{"formula": "gaseous Mo(NtBu)(NMe2)2", "case": "name: (tert-butylimido)bis(dimethylamido)molybdenum", "xc": "ωB97M-V//ωB97X-D3(BJ)", "Mo 4d share of the extra electron's orbital in the relaxed anion [%]": 64, "Mo 5s share of the extra electron's orbital in the relaxed anion [%]": 31, "root-mean-square radius of the extra electron's orbital in the relaxed anion [Å]": 1.8}
{"formula": "gaseous MoCl4(NEtMe)", "case": "name: tetrachloro(ethylmethylamido)molybdenum", "xc": "ωB97M-V//ωB97X-D3(BJ)", "Mo 4d share of the extra electron's orbital in the relaxed anion [%]": 68, "Cl 3p share of the extra electron's orbital in the relaxed anion [%]": 28, "root-mean-square radius of the extra electron's orbital in the relaxed anion [Å]": 1.7}
{"formula": "gaseous MoMeCl5", "case": "name: pentachloro(methyl)molybdenum", "xc": "ωB97M-V//ωB97X-D3(BJ)", "Mo 4d share of the extra electron's orbital in the relaxed anion [%]": 66, "Cl 3p share of the extra electron's orbital in the relaxed anion [%]": 31, "root-mean-square radius of the extra electron's orbital in the relaxed anion [Å]": 1.7}
{"formula": "gaseous Mo(NtBu)H2", "case": "name: (tert-butylimido)dihydridomolybdenum", "xc": "ωB97M-V//ωB97X-D3(BJ)", "Mo 4d share of the extra electron's orbital in the relaxed anion [%]": 65, "N 2p share of the extra electron's orbital in the relaxed anion [%]": 14, "H 1s share of the extra electron's orbital in the relaxed anion [%]": 4, "share of the extra electron's orbital in the relaxed anion that lies outside the free atoms' occupied shells [%]": 7, "root-mean-square radius of the extra electron's orbital in the relaxed anion [Å]": 1.7}
{"formula": "gaseous Mo(NMe2)4", "case": "name: tetrakis(dimethylamido)molybdenum", "xc": "ωB97M-V//ωB97X-D3(BJ)", "remark": "the ion is at best metastable", "Mo 4d share of the extra electron's orbital in the relaxed anion [%]": 65, "N 2p share of the extra electron's orbital in the relaxed anion [%]": 20, "Mo 5s share of the extra electron's orbital in the relaxed anion [%]": 6, "root-mean-square radius of the extra electron's orbital in the relaxed anion [Å]": 1.9}
{"formula": "gaseous MoOS2", "case": "name: oxodisulfidomolybdenum", "xc": "ωB97M-V//ωB97X-D3(BJ)", "Mo 4d share of the extra electron's orbital in the relaxed anion [%]": 65, "Mo 5s share of the extra electron's orbital in the relaxed anion [%]": 17, "S 3p share of the extra electron's orbital in the relaxed anion [%]": 10, "O 2p share of the extra electron's orbital in the relaxed anion [%]": 5, "root-mean-square radius of the extra electron's orbital in the relaxed anion [Å]": 1.5}
{"formula": "gaseous Mo(EtCp)(CO)2", "case": "name: dicarbonyl(ethylcyclopentadienyl)molybdenum", "xc": "ωB97M-V//ωB97X-D3(BJ)", "Mo 4d share of the extra electron's orbital in the relaxed anion [%]": 65, "C 2p share of the extra electron's orbital in the relaxed anion [%]": 22, "O 2p share of the extra electron's orbital in the relaxed anion [%]": 9, "root-mean-square radius of the extra electron's orbital in the relaxed anion [Å]": 1.9}
{"formula": "gaseous MoCl2(OMe)", "case": "name: dichloro(methoxo)molybdenum", "xc": "ωB97M-V//ωB97X-D3(BJ)", "Mo 4d share of the extra electron's orbital in the relaxed anion [%]": 67, "Cl 3p share of the extra electron's orbital in the relaxed anion [%]": 16, "Mo 5s share of the extra electron's orbital in the relaxed anion [%]": 5, "O 2p share of the extra electron's orbital in the relaxed anion [%]": 4, "share of the extra electron's orbital in the relaxed anion that lies outside the free atoms' occupied shells [%]": 5, "root-mean-square radius of the extra electron's orbital in the relaxed anion [Å]": 1.6}
{"formula": "gaseous MoCp(NH2)", "case": "name: amido(cyclopentadienyl)molybdenum", "xc": "ωB97M-V//ωB97X-D3(BJ)", "Mo 4d share of the extra electron's orbital in the relaxed anion [%]": 54, "Mo 5s share of the extra electron's orbital in the relaxed anion [%]": 36, "H 1s share of the extra electron's orbital in the relaxed anion [%]": 4, "root-mean-square radius of the extra electron's orbital in the relaxed anion [Å]": 2.0}
{"formula": "gaseous MoCl4(NH2)", "case": "name: amidotetrachloromolybdenum", "xc": "ωB97M-V//ωB97X-D3(BJ)", "Mo 4d share of the extra electron's orbital in the relaxed anion [%]": 66, "Cl 3p share of the extra electron's orbital in the relaxed anion [%]": 30, "root-mean-square radius of the extra electron's orbital in the relaxed anion [Å]": 1.7}
{"formula": "gaseous MoBr4", "case": "name: molybdenum tetrabromide", "xc": "ωB97M-V//ωB97X-D3(BJ)", "Mo 4d share of the extra electron's orbital in the relaxed anion [%]": 62, "Br 4p share of the extra electron's orbital in the relaxed anion [%]": 34, "root-mean-square radius of the extra electron's orbital in the relaxed anion [Å]": 1.9}
{"formula": "gaseous MoH2F3", "case": "name: trifluorodihydridomolybdenum", "xc": "ωB97M-V//ωB97X-D3(BJ)", "Mo 4d share of the extra electron's orbital in the relaxed anion [%]": 77, "F 2p share of the extra electron's orbital in the relaxed anion [%]": 18, "share of the extra electron's orbital in the relaxed anion that lies outside the free atoms' occupied shells [%]": 4, "root-mean-square radius of the extra electron's orbital in the relaxed anion [Å]": 1.2}
{"formula": "gaseous MoO2EtCl", "case": "name: chloro(ethyl)dioxomolybdenum", "xc": "ωB97M-V//ωB97X-D3(BJ)", "Mo 4d share of the extra electron's orbital in the relaxed anion [%]": 66, "O 2p share of the extra electron's orbital in the relaxed anion [%]": 16, "Cl 3p share of the extra electron's orbital in the relaxed anion [%]": 8, "share of the extra electron's orbital in the relaxed anion that lies outside the free atoms' occupied shells [%]": 4, "root-mean-square radius of the extra electron's orbital in the relaxed anion [Å]": 1.6}
{"formula": "gaseous Mo(EtCp)(CO)", "case": "name: carbonyl(ethylcyclopentadienyl)molybdenum", "xc": "ωB97M-V//ωB97X-D3(BJ)", "remark": "a ground state's spin is unsure", "Mo 4d share of the extra electron's orbital in the relaxed anion [%]": 53, "C 2p share of the extra electron's orbital in the relaxed anion [%]": 31, "O 2p share of the extra electron's orbital in the relaxed anion [%]": 6, "share of the extra electron's orbital in the relaxed anion that lies outside the free atoms' occupied shells [%]": 10, "root-mean-square radius of the extra electron's orbital in the relaxed anion [Å]": 2.0}
{"formula": "gaseous Mo(NtBu)2F2", "case": "name: bis(tert-butylimido)difluoromolybdenum", "xc": "ωB97M-V//ωB97X-D3(BJ)", "Mo 4d share of the extra electron's orbital in the relaxed anion [%]": 64, "F 2p share of the extra electron's orbital in the relaxed anion [%]": 12, "Mo 5s share of the extra electron's orbital in the relaxed anion [%]": 8, "N 2p share of the extra electron's orbital in the relaxed anion [%]": 7, "share of the extra electron's orbital in the relaxed anion that lies outside the free atoms' occupied shells [%]": 5, "root-mean-square radius of the extra electron's orbital in the relaxed anion [Å]": 1.5}
{"formula": "gaseous Mo(CF3)Cl5", "case": "name: pentachloro(trifluoromethyl)molybdenum", "xc": "ωB97M-V//ωB97X-D3(BJ)", "Mo 4d share of the extra electron's orbital in the relaxed anion [%]": 63, "Cl 3p share of the extra electron's orbital in the relaxed anion [%]": 34, "root-mean-square radius of the extra electron's orbital in the relaxed anion [Å]": 1.7}
{"formula": "gaseous MoBr(CO)", "case": "name: bromo(carbonyl)molybdenum", "xc": "ωB97M-V//ωB97X-D3(BJ)", "Mo 4d share of the extra electron's orbital in the relaxed anion [%]": 46, "C 2p share of the extra electron's orbital in the relaxed anion [%]": 29, "O 2p share of the extra electron's orbital in the relaxed anion [%]": 19, "root-mean-square radius of the extra electron's orbital in the relaxed anion [Å]": 1.7}
{"formula": "gaseous MoCl4Br", "case": "name: bromotetrachloromolybdenum", "xc": "ωB97M-V//ωB97X-D3(BJ)", "Mo 4d share of the extra electron's orbital in the relaxed anion [%]": 63, "Cl 3p share of the extra electron's orbital in the relaxed anion [%]": 22, "Br 4p share of the extra electron's orbital in the relaxed anion [%]": 12, "root-mean-square radius of the extra electron's orbital in the relaxed anion [Å]": 1.8}
{"formula": "gaseous MoCl4(NMe2)", "case": "name: tetrachloro(dimethylamido)molybdenum", "xc": "ωB97M-V//ωB97X-D3(BJ)", "Mo 4d share of the extra electron's orbital in the relaxed anion [%]": 68, "Cl 3p share of the extra electron's orbital in the relaxed anion [%]": 28, "root-mean-square radius of the extra electron's orbital in the relaxed anion [Å]": 1.7}
{"formula": "gaseous MoCpH2", "case": "name: (cyclopentadienyl)dihydridomolybdenum", "xc": "ωB97M-V//ωB97X-D3(BJ)", "Mo 4d share of the extra electron's orbital in the relaxed anion [%]": 71, "C 2p share of the extra electron's orbital in the relaxed anion [%]": 25, "root-mean-square radius of the extra electron's orbital in the relaxed anion [Å]": 1.8}
{"formula": "gaseous Mo(EtCp)2", "case": "name: bis(ethylcyclopentadienyl)molybdenum", "xc": "ωB97M-V//ωB97X-D3(BJ)", "Mo 4d share of the extra electron's orbital in the relaxed anion [%]": 73, "C 2p share of the extra electron's orbital in the relaxed anion [%]": 25, "root-mean-square radius of the extra electron's orbital in the relaxed anion [Å]": 1.8}
{"formula": "gaseous Mo(NtBu)(NH2)2", "case": "name: diamido(tert-butylimido)molybdenum", "xc": "ωB97M-V//ωB97X-D3(BJ)", "Mo 4d share of the extra electron's orbital in the relaxed anion [%]": 63, "Mo 5s share of the extra electron's orbital in the relaxed anion [%]": 34, "root-mean-square radius of the extra electron's orbital in the relaxed anion [Å]": 1.8}
{"formula": "gaseous MoO(OH)2", "case": "name: dihydroxooxomolybdenum", "xc": "ωB97M-V//ωB97X-D3(BJ)", "Mo 4d share of the extra electron's orbital in the relaxed anion [%]": 60, "Mo 5s share of the extra electron's orbital in the relaxed anion [%]": 33, "O 2p share of the extra electron's orbital in the relaxed anion [%]": 4, "root-mean-square radius of the extra electron's orbital in the relaxed anion [Å]": 1.7}
{"formula": "gaseous MoO2S", "case": "name: dioxosulfidomolybdenum", "xc": "ωB97M-V//ωB97X-D3(BJ)", "Mo 4d share of the extra electron's orbital in the relaxed anion [%]": 62, "Mo 5s share of the extra electron's orbital in the relaxed anion [%]": 19, "O 2p share of the extra electron's orbital in the relaxed anion [%]": 14, "root-mean-square radius of the extra electron's orbital in the relaxed anion [Å]": 1.5}
{"formula": "gaseous Mo(NtBu)F2", "case": "name: (tert-butylimido)difluoromolybdenum", "xc": "ωB97M-V//ωB97X-D3(BJ)", "Mo 4d share of the extra electron's orbital in the relaxed anion [%]": 63, "Mo 5s share of the extra electron's orbital in the relaxed anion [%]": 33, "root-mean-square radius of the extra electron's orbital in the relaxed anion [Å]": 1.7}
{"formula": "gaseous MoCl5(NMe3)", "case": "name: pentachloro(trimethylamine)molybdenum", "xc": "ωB97M-V//ωB97X-D3(BJ)", "Mo 4d share of the extra electron's orbital in the relaxed anion [%]": 66, "Cl 3p share of the extra electron's orbital in the relaxed anion [%]": 31, "root-mean-square radius of the extra electron's orbital in the relaxed anion [Å]": 1.7}
{"formula": "gaseous MoF2Cl3", "case": "name: trichlorodifluoromolybdenum", "xc": "ωB97M-V//ωB97X-D3(BJ)", "Mo 4d share of the extra electron's orbital in the relaxed anion [%]": 65, "Cl 3p share of the extra electron's orbital in the relaxed anion [%]": 20, "F 2p share of the extra electron's orbital in the relaxed anion [%]": 10, "share of the extra electron's orbital in the relaxed anion that lies outside the free atoms' occupied shells [%]": 4, "root-mean-square radius of the extra electron's orbital in the relaxed anion [Å]": 1.6}
{"formula": "gaseous MoO2(NMe2)", "case": "name: (dimethylamido)dioxomolybdenum", "xc": "ωB97M-V//ωB97X-D3(BJ)", "Mo 4d share of the extra electron's orbital in the relaxed anion [%]": 63, "Mo 5s share of the extra electron's orbital in the relaxed anion [%]": 26, "O 2p share of the extra electron's orbital in the relaxed anion [%]": 8, "root-mean-square radius of the extra electron's orbital in the relaxed anion [Å]": 1.6}
{"formula": "gaseous MoCpF", "case": "name: (cyclopentadienyl)fluoromolybdenum", "xc": "ωB97M-V//ωB97X-D3(BJ)", "Mo 4d share of the extra electron's orbital in the relaxed anion [%]": 53, "Mo 5s share of the extra electron's orbital in the relaxed anion [%]": 39, "root-mean-square radius of the extra electron's orbital in the relaxed anion [Å]": 1.9}
{"formula": "gaseous MoF2Cl", "case": "name: chlorodifluoromolybdenum", "xc": "ωB97M-V//ωB97X-D3(BJ)", "Mo 4d share of the extra electron's orbital in the relaxed anion [%]": 65, "F 2p share of the extra electron's orbital in the relaxed anion [%]": 13, "Mo 5s share of the extra electron's orbital in the relaxed anion [%]": 11, "Cl 3p share of the extra electron's orbital in the relaxed anion [%]": 6, "share of the extra electron's orbital in the relaxed anion that lies outside the free atoms' occupied shells [%]": 4, "root-mean-square radius of the extra electron's orbital in the relaxed anion [Å]": 1.5}
{"formula": "gaseous MoH2F", "case": "name: fluorodihydridomolybdenum", "xc": "ωB97M-V//ωB97X-D3(BJ)", "Mo 4d share of the extra electron's orbital in the relaxed anion [%]": 74, "Mo 5s share of the extra electron's orbital in the relaxed anion [%]": 13, "F 2p share of the extra electron's orbital in the relaxed anion [%]": 6, "share of the extra electron's orbital in the relaxed anion that lies outside the free atoms' occupied shells [%]": 4, "root-mean-square radius of the extra electron's orbital in the relaxed anion [Å]": 1.5}
{"formula": "gaseous MoCl2(NCMe)2", "case": "name: bis(acetonitrile)dichloromolybdenum", "xc": "ωB97M-V//ωB97X-D3(BJ)", "remark": "a ground state's spin is unsure; the ion is at best metastable", "Mo 4d share of the extra electron's orbital in the relaxed anion [%]": 69, "C 2p share of the extra electron's orbital in the relaxed anion [%]": 22, "N 2p share of the extra electron's orbital in the relaxed anion [%]": 4, "root-mean-square radius of the extra electron's orbital in the relaxed anion [Å]": 2.3}